Computed values

O vacancy near the a-HfO$_{2}$/monolayer-WSe$_{2}$ interface, 1.5 Å from interface 2 in a-HfO$_{2}$, coordinated by 3 Hf by TASK (remark: one site in one model; one charge is only metastable; a nearby site is lower; a lower state of another sort isn't counted; a lower structure may be missing; the same calculation in HSE06 missed its lab check) => energy separation from the monolayer WSe$_{2}$ VBM up to the (+2/+1) transition level 2.04 eV